rhombohedral BAl$_{3}$AsSb$_{3}$ in R3m by r²SCAN -> wavenumber of the lowest-lying optical phonon at the Brillouin zone centre (negative if imaginary) 48.16 cm-1
orthorhombic TiMo$_{7}$ in Cmmm by EAM (force field) -> wavenumber of the lowest-lying optical phonon at the Brillouin zone centre (negative if imaginary) 153.7 cm-1
Zn7S6Se in R3m by PBEsol -> wavenumber of the lowest-lying optical phonon at the Brillouin zone centre (negative if imaginary) 34.71 cm-1, relative permittivity ε$_{r}$ (electronic contribution, averaged over directions) 6.283, mean phonon thermal conductivity κ$_{ph}$ at a temperature of 300 K 19.96 W/(m·K), κ$_{L}$ perpendicular to c at 300 K 20.98 W/(m·K), Tr(κ$_{L}$)/3 at 300 K with zero isotopic mass variance 21.23 W/(m·K), static refractive index n(0) averaged over directions 2.507
trigonal Li$_{2}$HfI$_{6}$ in P-31m by rVV10 -> wavenumber of the lowest-lying optical phonon at the Brillouin zone centre (negative if imaginary) 46.94 cm-1
tetragonal CsTlSe in P4/nmm by PBEsol -> wavenumber of the lowest-lying optical phonon at the Brillouin zone centre (negative if imaginary) -26.29 cm-1
tetragonal In$_{2}$SnS in I-42d, ε$_{biax}$ = +1.5% in the (001) plane, all other strains zero by LDA -> wavenumber of the lowest-lying optical phonon at the Brillouin zone centre (negative if imaginary) 41.19 cm-1
tetragonal La$_{2}$Zn$_{2}$AsSbO$_{2}$ in P4mm, +1.6% (001) biaxial strain by r²SCAN -> wavenumber of the lowest-lying optical phonon at the Brillouin zone centre (negative if imaginary) 50.38 cm-1
PbSnTe2 in R3m, -2.4% uniaxial strain along [1-100] by r²SCAN -> wavenumber of the lowest-lying optical phonon at the Brillouin zone centre (negative if imaginary) 38.52 cm-1
trigonal Ta$_{3}$Co$_{2}$Cu in P-3m1 by EAM (force field) -> wavenumber of the lowest-lying optical phonon at the Brillouin zone centre (negative if imaginary) 53.42 cm-1
hexagonal Hf$_{4}$InAl in P-6m2 by PBEsol -> wavenumber of the lowest-lying optical phonon at the Brillouin zone centre (negative if imaginary) 57.10 cm-1
tetragonal Sc$_{4}$Au$_{6}$CuAg in I4mm by PBEsol -> wavenumber of the lowest-lying optical phonon at the Brillouin zone centre (negative if imaginary) 44.80 cm-1
tetragonal LaNiSi in I4$_{1}$md by PBEsol -> wavenumber of the lowest-lying optical phonon at the Brillouin zone centre (negative if imaginary) 66.16 cm-1
CdSn3TeSSe2 in Amm2 by SevenNet-0 (machine-learned potential) -> wavenumber of the lowest-lying optical phonon at the Brillouin zone centre (negative if imaginary) -77.83 cm-1
monoclinic RaN$_{2}$ in C2/c by PBEsol -> wavenumber of the lowest-lying optical phonon at the Brillouin zone centre (negative if imaginary) 67.47 cm-1
In2Al3P4Sb in R3m, +1% biaxial strain in the (11-20) plane by HSE06 -> wavenumber of the lowest-lying optical phonon at the Brillouin zone centre (negative if imaginary) 44.57 cm-1
rhombohedral BaMgPd$_{2}$ in R-3m by PBEsol -> wavenumber of the lowest-lying optical phonon at the Brillouin zone centre (negative if imaginary) 59.99 cm-1